According to r²SCAN-D4//ωB97X-D3(BJ), gaseous OsCl3⁻ (quintet, anion of: osmium trichloride) has a ΔE_elec(triplet − quintet) of 0.29 eV.